- BaPbTi$_{2}$O$_{6}$ [#38], pressurized to 9 GPa: PBEsol (remark: doubtful) hole mass (harmonic mean over directions) 0.804 m_e